DFT results

CoPdNi₂ (#123), (110) surface plane, t_film = 9.1 Å
functional: HSE12s
calculated band-gap energy: 0.00 eV

BaIrPtGa2 (P4/nmm)
functional: PET-OMat-S (machine-learned potential)
arithmetic mean of the Voigt and Reuss shear moduli: 31.64 GPa
polycrystalline Young's modulus (Hill): 83.63 GPa
elastic tensor component C11: 130.9 GPa
elastic tensor component C12: 59.36 GPa
elastic tensor component C13: 57.96 GPa
elastic tensor component C33: 98.27 GPa

La₂Pt₃Sn (#194), Al_{Sn}, 1/6 substitution
functional: hybrid DFT (HSE06)
density of states within about 0.4 eV of the Fermi energy: 0.535 states/eV per atom

NaTcCl6 (R-3m)
functional: hybrid DFT (HSE06)
remark: doubtful
calculated band-gap energy: 1.56 eV

V-phase Sc₂AlSi₂, (100) surface plane, t_film = 16.4 Å
functional: SevenNet-0 (machine-learned potential)
surface formation energy: 1.35 J/m²

Cu₅Si₁₀Ge₂P₁₃ (#8), two solute atoms far from each other
functional: DFT (PBEsol)
pair interaction energy E_int (negative values indicate attraction): -0.323 eV

KYRuH6 (F-43m), Sr substituting for K, 1 in 8
functional: hybrid DFT (HSE06)
calculated largest gap near EF: 3.533 eV
calculated energy gap between occupied and unoccupied states: 0.000 eV

CsAgCl₃ (#139), Rb_{Cs}, 1/6 substitution
functional: vdW-DF2
density of states within about 0.4 eV of the Fermi energy: 0.280 states/eV per atom

MgPb3S2Se2 (R-3m), (10-10) surface, 5.9 Å film
functional: hybrid DFT (HSE06)
mean nearest-neighbor separation: 2.649 angstrom
z_max − z_min of the slab's atomic positions: 6.375 angstrom
closest atom–atom distance: 2.416 angstrom

α-Si3N4 (P31c), In substituting for Si (site 2 of 2), 1 in 12
functional: DFT (r2SCAN)
cell length a: 7.938 angstrom
unit-cell edge length c: 5.652 angstrom
average distance from the dopant site to its 4 nearest neighbors: 2.037 angstrom
volume change per atom: 4.944 %

HfNi2Te3 (C2/m), (001) surface, 21.3 Å film
functional: DFT (LDA)
remark: doubtful: it includes the strain energy of another functional's geometry
surface formation energy: 0.61 J/m²

α-V₂O₅, Ge_{V}, 1/8 substitution
functional: DFT (r2SCAN)
substitution energy E_sub: 5.12 eV

Co₂AuCu₃Sn₆ (#149), (112̄0) surface plane, t_film = 3.5 Å
functional: DFT (PBEsol)
work function φ: 4.54 eV

Ba₄SnGeBi₄ (#8)
functional: DFT (PBEsol)
enthalpy of formation: -0.70 eV per atom

Ba, (0001) surface slab, ~14 Å thick, outermost Ba replaced by Sr
functional: vdW-DF-cx
work function φ: 0.92 eV

In₇GaSe₄S₄ (#1), V_{In}⁰ (site 2 of 7), 32-atom supercell, elemental reference states
functional: HSE06+D3(BJ)
remark: doubtful: it includes the strain energy of another functional's geometry
defect formation energy: 3.23 eV